Simulation summary

ScRhB<sub>2</sub>O<sub>6</sub> (space group #148)
functional: r²SCAN+rVV10
density: 4.66 g/cm³
energy above competing phases: 19 meV/atom
cohesive energy: 6.52 eV/atom